First-principles data

- ordered Mg0.25Zn0.75O (Cm): DFT (PBEsol) energy difference ΔE with respect to the Cc ordered configuration -0.548 meV atom⁻¹